DFT results

compound & symmetry & case & method & average volume per atom [Å3/atom] \\
\hline
TaPd & Pmma & - & rev-vdW-DF2 & 16 \\
ordered Mg$_{2}$Ta$_{0.5}$Nb$_{0.5}$N$_{3}$ & Cm & at 2.5 GPa & SCAN+rVV10 & 12 \\